[MS2] Na2ZnSiTe4 in I-4: calculated smallest direct gap = 2.320 eV
[SevenNet-l3i5 (machine-learned potential)] BiAlB2O6 in C2, [100]–[010] shear strain: +2.25% (remark: doubtful: it relaxed to a cell whose proportions differ from the given one's by over 8%): energy relative to the unstrained cell = 0.769 meV/atom, shear stress = 0.718 GPa